DFT results

At the r²SCAN level, Ta6Nb5Au (Immm) shows a formation energy per atom of -0.03 eV/atom.
According to r²SCAN, LaNbRh$_{2}$Sb$_{2}$ (Pmn2$_{1}$) has an energy above the hull (EAH) of 31 meV per atom, a cohesive energy of the solid of 5.28 eV/atom, a ρ$_{calc}$ of 8.31 g cm⁻³ and an energy of formation including the spin-orbit interaction of -0.884 eV/atom.